We ran r2SCAN on an O atom (bonded to 3 Ga; 2.69 Å from the defect) at an O vacancy (charge 0; the missing O was bonded to 2 Ga and 1 Zn; nearest metals Ga at 1.2 Å, Ga at 1.6 Å, Zn at 2.5 Å, Ga at 3.1 Å and Ga at 3.3 Å) in a-GaZnO (Ga:Zn = 5:1) (remark: not checked against measurements; a learned potential made the glass; with the core hole its sign may differ) and found that its initial-state contribution to the O 1s binding energy shift from the average over O atoms in the defect-free film is 0.02 eV and its O 1s binding energy shift in the initial-state approximation, relative to the same atom without the defect is -0.29 eV.

We ran r2SCAN on an O atom (bonded to 1 In and 2 Ga; 2.60 Å from the defect) at interstitial H (charge +1; as a hydroxyl; nearest metals Ga at 2.4 Å, Ga at 2.6 Å, Ga at 2.9 Å, Ga at 2.9 Å and In at 3.1 Å) in amorphous In-Ga oxide (In:Ga = 1:5) (remark: not checked against measurements; a learned potential made the glass; includes a lasting rearrangement of the glass; without the cell's charged background, about 0.2 eV higher per unit of positive charge; with the core hole its sign may differ) and found that its initial-state contribution to the O 1s binding energy shift from the average over O atoms in the defect-free film is -0.48 eV and its O 1s binding energy shift in the initial-state approximation, relative to the same atom without the defect is 0.02 eV.

We ran r2SCAN on an O atom (neighbours Ga at 1.88 Å (which has 5 O), Zn at 1.98 Å (6 O), Ga at 1.99 Å (5 O), Zn at 2.13 Å (5 O)) in amorphous Ga-Zn oxide (Ga:Zn = 2:1) (defect-free, quenched sample 3) (remark: not checked against measurements; a learned potential made the glass) and found that its initial-state contribution to the O 1s binding energy shift from the average over O atoms in the defect-free film is -0.58 eV.

When an O atom (of a hydroxyl; neighbours Ga at 2.02 Å (which has 4 O), Zn at 2.03 Å (4 O), Zn at 2.24 Å (5 O); H at 0.970 Å; 0.97 Å from the defect) at an O vacancy holding two H (charge +2; as one H on metal and a hydroxyl; the missing O was bonded to 1 Ga and 3 Zn; nearest metals Ga at 1.7 Å, Zn at 2.3 Å, Zn at 2.8 Å, Zn at 3.0 Å and Zn at 3.4 Å) in a-GaZnO (Ga:Zn = 1:2) is calculated with r2SCAN (remark: not checked against measurements; a learned potential made the glass; without the cell's charged background, about 0.2 eV higher per unit of positive charge; with the core hole its sign may differ), the initial-state contribution to the O 1s binding energy shift from the average over O atoms in the defect-free film is 1.57 eV and the O 1s binding energy shift in the initial-state approximation, relative to the same atom without the defect is 1.99 eV.

We ran r2SCAN on an O atom (bonded to 2 In and 2 Zn; 3.19 Å from the defect) at an O vacancy with one H 4.3 Å away (charge -1; as H on metal; the missing O was bonded to 2 In and 2 Zn; the metals nearest to the vacant site are In at 1.7 Å, Zn at 1.9 Å, Zn at 2.0 Å, Zn at 2.6 Å and Zn at 3.3 Å) in amorphous In-Ga-Zn oxide (In:Ga:Zn = 1:1:2) (remark: not checked against measurements; a learned potential made the glass; it may ionize in a larger cell; metals trap two of the electrons, and in HSE06 such forms are almost never as stable as charge +1; includes a lasting rearrangement of the glass; without the cell's charged background, about 0.2 eV higher per unit of positive charge; with the core hole its sign may differ) and found that its initial-state contribution to the O 1s binding energy shift from the average over O atoms in the defect-free film is -0.15 eV and its O 1s binding energy shift in the initial-state approximation, relative to the same atom without the defect is -0.22 eV.

When an O atom (bonded to 1 In, 1 Ga and 1 Zn; 2.84 Å from the defect) at interstitial H (charge -1; as H on metal; nearest metals Ga at 1.7 Å, In at 2.1 Å, Zn at 3.5 Å, Ga at 3.6 Å and Ga at 3.8 Å) in amorphous In-Ga-Zn oxide (In:Ga:Zn = 1:2:1) is calculated with r2SCAN (remark: not checked against measurements; a learned potential made the glass; usually not the lowest form at this charge; includes a lasting rearrangement of the glass; without the cell's charged background, about 0.2 eV higher per unit of positive charge; with the core hole its sign may differ), the initial-state contribution to the O 1s binding energy shift from the average over O atoms in the defect-free film is -0.41 eV and the O 1s binding energy shift in the initial-state approximation, relative to the same atom without the defect is -0.01 eV.

When an O atom (bonded to 2 In and 2 Ga; 3.50 Å from the defect) at interstitial H (charge -1; as a hydroxyl; nearest metals Ga at 2.5 Å, In at 2.7 Å, In at 2.8 Å, In at 3.0 Å and In at 3.1 Å) in a-InGaO (In:Ga = 2:1) is calculated with r2SCAN (remark: not checked against measurements; a learned potential made the glass; it may ionize in a larger cell; metals trap two of the electrons, and in HSE06 such forms are almost never as stable as charge +1; includes a lasting rearrangement of the glass; without the cell's charged background, about 0.2 eV higher per unit of positive charge; with the core hole its sign may differ), the initial-state contribution to the O 1s binding energy shift from the average over O atoms in the defect-free film is -0.38 eV and the O 1s binding energy shift in the initial-state approximation, relative to the same atom without the defect is -0.26 eV.

When an O atom (bonded to 1 In and 3 Zn; 2.49 Å from the defect) at an O vacancy holding two H (charge 0; as two H on metals; the missing O was bonded to 3 In and 1 Zn; nearest metals In at 2.0 Å, Zn at 2.3 Å, In at 2.5 Å, In at 2.5 Å and Zn at 2.6 Å) in amorphous In-Ga-Zn-O (In:Ga:Zn = 2:1:3) is calculated with r2SCAN (remark: not checked against measurements; a learned potential made the glass; with the core hole its sign may differ), the initial-state contribution to the O 1s binding energy shift from the average over O atoms in the defect-free film is -0.44 eV and the O 1s binding energy shift in the initial-state approximation, relative to the same atom without the defect is 0.07 eV.

When an O atom (bonded to 1 In, 1 Ga and 1 Zn; 2.71 Å from the defect) at an O vacancy holding one H (charge -1; as H on metal; the missing O was bonded to 2 In and 2 Ga; nearest metals Ga at 1.6 Å, In at 2.1 Å, Ga at 2.2 Å, In at 2.8 Å and Zn at 3.4 Å) in amorphous In-Ga-Zn-O (In:Ga:Zn = 3:2:1) is calculated with r2SCAN (remark: not checked against measurements; a learned potential made the glass; it may ionize in a larger cell; metals trap two of the electrons, and in HSE06 such forms are almost never as stable as charge +1; without the cell's charged background, about 0.2 eV higher per unit of positive charge; with the core hole its sign may differ), the initial-state contribution to the O 1s binding energy shift from the average over O atoms in the defect-free film is -0.14 eV and the O 1s binding energy shift in the initial-state approximation, relative to the same atom without the defect is 0.03 eV.

We ran r2SCAN on an O atom (bonded to 3 Ga; 3.76 Å from the defect) at an O vacancy holding one H (charge +1; as H on metal; the missing O was bonded to 1 In and 2 Ga; nearest metals Ga at 1.9 Å, In at 2.3 Å, Ga at 2.8 Å, In at 3.5 Å and In at 3.6 Å) in a-InGaO (In:Ga = 1:1) (remark: not checked against measurements; a learned potential made the glass; without the cell's charged background, about 0.2 eV higher per unit of positive charge; with the core hole its sign may differ) and found that its initial-state contribution to the O 1s binding energy shift from the average over O atoms in the defect-free film is -0.22 eV and its O 1s binding energy shift in the initial-state approximation, relative to the same atom without the defect is -0.03 eV.

When an O atom (bonded to 1 Ga and 2 Zn; 3.50 Å from the defect) at an O vacancy (charge +2; the missing O was bonded to 1 Ga and 3 Zn; nearest metals Ga at 2.1 Å, Zn at 2.2 Å, Zn at 2.3 Å, Zn at 2.4 Å and Zn at 3.7 Å) in amorphous Ga-Zn oxide (Ga:Zn = 1:1) is calculated with r2SCAN (remark: not checked against measurements; a learned potential made the glass; without the cell's charged background, about 0.2 eV higher per unit of positive charge; with the core hole its sign may differ), the initial-state contribution to the O 1s binding energy shift from the average over O atoms in the defect-free film is -0.24 eV and the O 1s binding energy shift in the initial-state approximation, relative to the same atom without the defect is 0.25 eV.

We ran r2SCAN on an O atom (bonded to 3 In; 3.26 Å from the defect) at an O vacancy holding one H (charge +1; as H on metal; the missing O was bonded to 3 In; nearest metals In at 2.0 Å, In at 2.3 Å, In at 2.3 Å, Zn at 3.0 Å and In at 3.4 Å) in a-InZnO (In:Zn = 5:1) (remark: not checked against measurements; a learned potential made the glass; without the cell's charged background, about 0.2 eV higher per unit of positive charge; with the core hole its sign may differ) and found that its initial-state contribution to the O 1s binding energy shift from the average over O atoms in the defect-free film is -0.46 eV and its O 1s binding energy shift in the initial-state approximation, relative to the same atom without the defect is 0.20 eV.

We ran r2SCAN on an O atom (bonded to 1 In and 2 Ga; 3.83 Å from the defect) at an O vacancy (charge 0; the missing O was bonded to 1 Ga and 3 Zn; nearest metals Zn at 1.5 Å, Ga at 2.2 Å, Zn at 2.4 Å, Zn at 2.6 Å and Ga at 3.1 Å) in amorphous In-Ga-Zn-O (In:Ga:Zn = 1:3:6) (remark: not checked against measurements; a learned potential made the glass; it may ionize in a larger cell; with the core hole its sign may differ) and found that its initial-state contribution to the O 1s binding energy shift from the average over O atoms in the defect-free film is 0.26 eV and its O 1s binding energy shift in the initial-state approximation, relative to the same atom without the defect is 0.04 eV.

When an O atom (bonded to 2 In and 2 Zn; 2.75 Å from the defect) at interstitial H (charge +1; as a hydroxyl; nearest metals In at 2.5 Å, Ga at 2.6 Å, In at 2.7 Å, In at 2.7 Å and In at 2.7 Å) in amorphous In-Ga-Zn-O (In:Ga:Zn = 3:1:1) is calculated with r2SCAN (remark: not checked against measurements; a learned potential made the glass; without the cell's charged background, about 0.2 eV higher per unit of positive charge; with the core hole its sign may differ), the initial-state contribution to the O 1s binding energy shift from the average over O atoms in the defect-free film is -0.73 eV and the O 1s binding energy shift in the initial-state approximation, relative to the same atom without the defect is 0.16 eV.

When an O atom (bonded to 2 In, 1 Ga and 1 Zn; 3.62 Å from the defect) at interstitial H (charge -1; as a hydroxyl; nearest metals Ga at 2.4 Å, Zn at 2.6 Å, In at 2.8 Å, Ga at 3.0 Å and Ga at 3.1 Å) in amorphous In-Ga-Zn-O (In:Ga:Zn = 2:3:1) is calculated with r2SCAN (remark: not checked against measurements; a learned potential made the glass; metals trap two of the electrons, and in HSE06 such forms are almost never as stable as charge +1; includes a lasting rearrangement of the glass; without the cell's charged background, about 0.2 eV higher per unit of positive charge; with the core hole its sign may differ), the initial-state contribution to the O 1s binding energy shift from the average over O atoms in the defect-free film is 0.30 eV and the O 1s binding energy shift in the initial-state approximation, relative to the same atom without the defect is -0.04 eV.

We ran r2SCAN on an O atom (bonded to 1 In and 3 Zn; 3.15 Å from the defect) at an O vacancy holding one H (charge +1; as H on metal; the missing O was bonded to 1 In and 3 Zn; nearest metals Zn at 1.9 Å, Zn at 1.9 Å, In at 2.4 Å, Zn at 2.8 Å and In at 3.0 Å) in a-InZnO (In:Zn = 1:2) (remark: not checked against measurements; a learned potential made the glass; includes a lasting rearrangement of the glass; without the cell's charged background, about 0.2 eV higher per unit of positive charge; with the core hole its sign may differ) and found that its initial-state contribution to the O 1s binding energy shift from the average over O atoms in the defect-free film is 0.29 eV and its O 1s binding energy shift in the initial-state approximation, relative to the same atom without the defect is -0.11 eV.

We ran r2SCAN on an O atom (bonded to 4 In; 3.67 Å from the defect) at an O vacancy holding two H (charge +2; as one H on metal and a hydroxyl; the missing O was bonded to 2 In and 2 Ga; nearest metals Ga at 1.8 Å, In at 2.4 Å, Ga at 2.4 Å, In at 2.4 Å and Ga at 3.4 Å) in a-InGaO (In:Ga = 3:1) (remark: not checked against measurements; a learned potential made the glass; without the cell's charged background, about 0.2 eV higher per unit of positive charge; with the core hole its sign may differ) and found that its initial-state contribution to the O 1s binding energy shift from the average over O atoms in the defect-free film is 0.01 eV and its O 1s binding energy shift in the initial-state approximation, relative to the same atom without the defect is 0.13 eV.

When an O atom (bonded to 1 In and 2 Ga; 3.36 Å from the defect) at interstitial H (charge -1; as a hydroxyl; nearest metals Ga at 2.4 Å, Ga at 2.5 Å, Ga at 2.8 Å, In at 2.9 Å and In at 3.2 Å) in a-InGaO (In:Ga = 1:2) is calculated with r2SCAN (remark: not checked against measurements; a learned potential made the glass; metals trap two of the electrons, and in HSE06 such forms are almost never as stable as charge +1; includes a lasting rearrangement of the glass; without the cell's charged background, about 0.2 eV higher per unit of positive charge; with the core hole its sign may differ), the initial-state contribution to the O 1s binding energy shift from the average over O atoms in the defect-free film is 0.14 eV and the O 1s binding energy shift in the initial-state approximation, relative to the same atom without the defect is 0.01 eV.

When an O atom (bonded to 2 In and 1 Ga; 3.85 Å from the defect) at interstitial H (charge +1; as a hydroxyl; nearest metals Ga at 2.4 Å, Zn at 2.5 Å, Ga at 3.1 Å, Ga at 3.2 Å and Ga at 3.3 Å) in amorphous In-Ga-Zn oxide (In:Ga:Zn = 1:4:1) is calculated with r2SCAN (remark: not checked against measurements; a learned potential made the glass; includes a lasting rearrangement of the glass; without the cell's charged background, about 0.2 eV higher per unit of positive charge; with the core hole its sign may differ), the initial-state contribution to the O 1s binding energy shift from the average over O atoms in the defect-free film is -0.05 eV and the O 1s binding energy shift in the initial-state approximation, relative to the same atom without the defect is 0.13 eV.

We ran r2SCAN on an O atom (bonded to 3 In; 2.94 Å from the defect) at an O vacancy holding two H (charge 0; as two H on metals; the missing O was bonded to 3 In and 1 Ga; nearest metals Ga at 1.9 Å, In at 2.3 Å, In at 2.4 Å, In at 2.8 Å and Zn at 3.3 Å) in low-density amorphous InGaZnO4 (5.53 g/cm³) (remark: not checked against measurements; a learned potential made the glass; includes a lasting rearrangement of the glass; with the core hole its sign may differ) and found that its initial-state contribution to the O 1s binding energy shift from the average over O atoms in the defect-free film is -0.24 eV and its O 1s binding energy shift in the initial-state approximation, relative to the same atom without the defect is 0.16 eV.

When an O atom (bonded to 1 In and 3 Zn; 3.57 Å from the defect) at interstitial H (charge -1; as a hydroxyl; nearest metals Zn at 2.5 Å, In at 2.6 Å, In at 2.8 Å, Zn at 2.8 Å and In at 3.5 Å) in a-InZnO (In:Zn = 1:1) is calculated with r2SCAN (remark: not checked against measurements; a learned potential made the glass; it may ionize in a larger cell; metals trap two of the electrons, and in HSE06 such forms are almost never as stable as charge +1; includes a lasting rearrangement of the glass; without the cell's charged background, about 0.2 eV higher per unit of positive charge; with the core hole its sign may differ), the initial-state contribution to the O 1s binding energy shift from the average over O atoms in the defect-free film is -0.15 eV and the O 1s binding energy shift in the initial-state approximation, relative to the same atom without the defect is 0.21 eV.